Computed values

According to B3LYP-D4/C-PCM with no outer waters, [Ru(C2H3N3)(H2O)5]²⁺(aq) (octahedral, singlet, ligand bound by 1 ring N, protonated at ring N; ligand, in any protonation state: 1,2,4-triazole) has a Ru–N(ring) distance of 2.018 Å, a length of the shortest Ru–OH₂ bond of 2.134 Å and a length of the longest ruthenium–water bond of 2.180 Å.
At the B3LYP-D4/C-PCM with no outer waters level, Ru(C6H5N3)(H2O)5³⁺ (aq) (octahedral, doublet, ligand bound by 1 ring N, protonated at ring N; ligand, in any protonation state: benzotriazole) shows a Ru–N(ring) distance of 2.010 Å, a length of the shortest Ru–OH₂ bond of 2.037 Å and a length of the longest ruthenium–water bond of 2.084 Å.